Calculated properties

[HSE06] trigonal HfSnTe4 in P3m1, 2/2 superlattice (remark: doubtful: it includes the strain energy of another functional's geometry): ΔE_f = -0.5 eV/atom
[PBEsol+D3] tetragonal Sr2Mg2BiSb in I4mm, 1/1 superlattice (remark: doubtful: it includes the strain energy of another functional's geometry): ΔE_f = -0.8 eV/atom
[PBEsol] hexagonal Ti4GeC2P in P-6m2: ΔE_f = -1.0 eV/atom
[PET-OMat-S+D3(BJ) (machine-learned potential)] Sr2CeZrN4 in P2/c, 2 + 2 superlattice: ΔE_f = -1.4 eV/atom
[PET-OMat-S (machine-learned potential)] orthorhombic YbPt2As2 in Fmmm: ΔE_f = -0.7 eV/atom
[LDA] Be4CoAl in F-43m (remark: doubtful: it includes the strain energy of another functional's geometry): ΔE_f = -0.4 eV/atom
[SOGGA11] tetragonal Zr4Co3Ga in P4/mmm: ΔE_f = -0.4 eV/atom
[rSCAN] Mg2YSi2 in I4/mmm (remark: doubtful: it includes the strain energy of another functional's geometry): ΔE_f = -0.4 eV/atom